Simulation summary

Formula & Space group & Case & Theory & Result \\
\hline
HfTi2GeO8 & Cm & - & r2SCAN+rVV10 & theoretical largest gap near EF 2.964 eV; theoretical energy separation between the highest filled and lowest empty states 2.964 eV \\
CaCsAt₃ & #194 & Ba replacing Cs, site fraction 1/6 & HISS & theoretical largest gap near EF 3.376 eV; largest single-site spin moment (m_max) 0.174 μB \\
Ga₂ZnS₂Te₂ & #1 & neutral Ga-on-Zn antisite defect, 35 atoms/cell & r²SCAN & theoretical largest gap near EF 1.582 eV; theoretical energy separation between the highest filled and lowest empty states 0.000 eV \\
Sc3In2Al2N7 & R3m & - & HSE06 & theoretical largest gap near EF 2.031 eV; theoretical energy separation between the highest filled and lowest empty states 2.031 eV \\